First-principles data

germanium monophosphide, freestanding sheet by LDA => VBM depth below vacuum 5.92 eV
IrRh₂ intermetallic, (001)-oriented film, film thickness ~11 Å by r²SCAN => work function φ 5.40 eV
alpha-titanium(III) chloride, freestanding sheet, number of layers: 1 by r²SCAN+D3(BJ) (remark: doubtful: the cells may be in different spin or electronic states, so their differences needn't come from the stated change) => calculated band gap 0.62 eV
Sc2Rh5ZnB2 (P4/mbm), neutral B-on-Zn antisite, 40-atom cell, from the pure elements by r²SCAN => E_form 1.35 eV